DFT results

With r2SCAN+rVV10 shifted to the HSE06 gap, we obtain for Bi(TeO3)I (P21/c) a refractive index at 589 nm (at 28° from a) of 2.35, a refractive index at 589 nm (along b) of 2.44 and a refractive index at 589 nm (at 43° from c) of 2.62.
With r2SCAN+rVV10 shifted to the HSE06 gap, we obtain for In1 Se6 Y3 (#36) a refractive index at 589 nm (along a) of 2.87, a refractive index at 589 nm (along b) of 2.80 and a refractive index at 589 nm (along c) of 2.93.